{"compound": "rutile SnO2", "space_group": "P42/mnm", "system": "Al on Sn's site next to Sb on Sn's site, charge +1, spin 1/2, about C1 symmetry, nucleus: Sn with 6 O at 2.03 to 2.22 Å, 2.22 Å from the atom with the most spin, the lower in isotropic coupling's size of 2 such", "method": "r²SCAN on HSE06 geometries", "remark": "the isotropic part lacks core polarization", "isotropic ¹¹⁹Sn hyperfine coupling constant A_iso [MHz]": 122, "anisotropic ¹¹⁹Sn hyperfine coupling constant b (A∥ = a + 2b) [MHz]": 5.92}
{"compound": "α-quartz SiO2", "space_group": "P3221", "system": "Al on Si's site next to Sn on Si's site, charge 0, spin 1/2, about C1 symmetry, nucleus: Sn with 4 O at 1.89 to 1.98 Å, part of the defect, 1.98 Å from the atom with the most spin", "method": "r²SCAN on HSE06 geometries", "remark": "HSE06, which gave the structure, may spread the hole too far; the isotropic part lacks core polarization", "isotropic ¹¹⁹Sn hyperfine coupling constant A_iso [MHz]": 329, "anisotropic ¹¹⁹Sn hyperfine coupling constant b (A∥ = a + 2b) [MHz]": 7.69}